First-principles data

HSE06 on r²SCAN geometries gives an O atom (neighbours Zn at 1.96 Å (which has 4 O), In at 2.18 Å (4 O), In at 2.19 Å (3 O), In at 2.22 Å (5 O); 3.36 Å from the defect) at an O vacancy holding one H (charge 0; as H on metal; the missing O was bonded to 2 In and 1 Zn; nearest metals In at 1.9 Å, In at 2.2 Å, Zn at 2.4 Å, Ga at 3.4 Å and Ga at 3.6 Å) in a-InGaZnO4 (remark: not checked against measurements; a learned potential made the glass; it may ionize in a larger cell; this form is never the stable one in HSE06) an isotropic ¹⁷O hyperfine constant a_iso of -103 MHz, a ¹⁷O hyperfine principal value (smallest in magnitude) of -91.0 MHz, a principal ¹⁷O hyperfine coupling constant of intermediate magnitude of -91.0 MHz and a ¹⁷O hyperfine coupling Azz (largest-magnitude principal value) of -128 MHz.